With r2SCAN+D3(BJ), we obtain for rhombohedral Zr₃S₂Se₄ (R3, rhombohedral) (at 1 GPa) (remark: without LO-TO splitting) a highest-frequency Γ mode without LO–TO splitting of 310 cm^-1. With r2SCAN meta-GGA, we obtain for rhombohedral ordered SrTe₀.₂₅Se₀.₇₅ (R-3m, rhombohedral) (remark: without LO-TO splitting) a highest-frequency Γ mode without LO–TO splitting of 186 cm^-1. Calculations on rhombohedral InAlPdBa (R3m, rhombohedral) (on the lattice of BaPdZnIn) with PET-MAD-S 1.6 (machine-learned potential) (remark: without LO-TO splitting) yield a highest-frequency Γ mode without LO–TO splitting of 263 cm^-1. With PET-OMat-S (machine-learned potential), we obtain for trigonal In₃Rh₂ (P-3m1, trigonal) (-0.8% uniaxial strain along [0001]) (remark: without LO-TO splitting) a highest-frequency Γ mode without LO–TO splitting of 193 cm^-1. With DFT (PBEsol), we obtain for tetragonal AlGa₂La₂As₅ (I-4m2, tetragonal) (on the lattice of In2Ga2AlAs5) (remark: without LO-TO splitting) a highest-frequency Γ mode without LO–TO splitting of 358 cm^-1. Calculations on monoclinic TiTa₂N₃ (Cm, monoclinic) with DFT (PBEsol) (remark: without LO-TO splitting) yield a highest-frequency Γ mode without LO–TO splitting of 637 cm^-1. With HSE06 hybrid DFT, we obtain for monoclinic SnAg₄Pd (C2/m, monoclinic) (remark: without LO-TO splitting) a highest-frequency Γ mode without LO–TO splitting of 167 cm^-1. Calculations on tetragonal CdGaZn₂Li (I-4m2, tetragonal) with DFT (PBEsol) (remark: without LO-TO splitting) yield a highest-frequency Γ mode without LO–TO splitting of 241 cm^-1.